Within r2SCAN+rVV10, cubic zinc-blende GaN with 4.17% of the cations substituted by Zn and 2.08% by Nb (relaxed lattice parameters and positions (zero stress), one Ga₄₅Zn₂NbN₄₈ SQS, no configurational averaging) is found to have a mean atomic charge of Ga from Bader analysis of 1.65 e, a mean atomic charge of Nb from Bader analysis of 2.37 e, a mean atomic charge of Zn from Bader analysis of 1.11 e and a mean atomic charge of N from Bader analysis of -1.64 e.
Substitutional fluorine on the oxygen site in α-quartz SiO₂ (P3₂21) (spin magnetic moments of 1 and 0 μB in charge states 0 and -1, respectively, metastable in charge state -1) was studied in HISS + one-dimensional multiphonon theory with HSE06 coupling (remark: one charge is never the lowest (negative U); near or past the s-wave limit, so it only shows fast capture; such values missed their lab check badly, and real capture can be far faster), where its direct NMP electron capture cross section, 300 K, charge state 0 equals 5.8e-14 cm².